Simulation summary

trigonal MgYPt₂Si₂ (magnesium yttrium platinum silicide) (space group P-3m1) / PBEsol / density of states within about 0.2 eV of the Fermi level 0.404 states/eV per atom / shear modulus (Hill average) 57.29 GPa / Young's modulus (Hill average) 150.4 GPa / elastic constant C11 269.7 GPa / elastic constant C12 128.9 GPa / elastic constant C13 82.62 GPa
ZrVSnSe6 (space group Cm), sheet, 2 layers / HSE06+D3(BJ) (remark: doubtful: the cells may be in different spin or electronic states, so their differences needn't come from the stated change) / density of states within about 0.2 eV of the Fermi level 0.156 states/eV per atom / spin polarisation near the Fermi level 43.79 %